| Compound | Space group | Case | Method | Result |
|---|---|---|---|---|
| Ce5Hf2O12 | C2/m | (001) surface | DFT-r2SCAN | specific surface energy 1.07 J/m^2 |
| LaCdAl | C2/m | - | a learned potential, harmonic, on a structure that the potential relaxed and DFT didn't | wavenumber of the lowest-lying q = 0 optical phonon computed with an ML potential (negative for an unstable mode) 54 cm^-1; MLIP highest zone-center phonon frequency without the non-analytical correction 320 cm^-1; minimum phonon frequency over cell-doubling q-points with a machine-learned interatomic potential (negative values denote imaginary frequencies) 44 cm^-1; most negative phonon frequency (MLIP, 0 if no imaginary modes) 0 cm^-1; highest phonon wavenumber calculated with a machine-learning force field 323 cm^-1; average phonon frequency from a machine-learning interatomic potential 138 cm^-1 |